Computed values

silver(III) oxide (space group Fdd2, No. 43), ε = +2.4% along [001], all other strain components zero by PBE => harmonic mean of the directional hole effective masses 3.534 m₀, elastic strain energy 0.982 meV atom⁻¹, uniaxial stress σ (positive in tension) 1.354 GPa